compound; space group; theory; remark; ΔH_mix relative to CdF2 (Fm-3m) and BaF2 (Fm-3m) [meV atom⁻¹]
BaCdF4; P4/mmm, No. 123; GGA-PBEsol; doubtful: the cell and its end members may not have kept one structure; 69.00
Ba3CdF8; Pm-3m, No. 221; PET-OMAD-S (machine-learned potential); doubtful: the cell and its end members may not have kept one structure; 43.42